[GGA-PBEsol] NbRu4Al3 (Cmmm), -0.8% biaxial strain parallel to (100): volume = 13.6 Å³/atom
[r²SCAN] MgPb3TeS2Se (P1), at 1.5 GPa: volume = 26.6 Å³/atom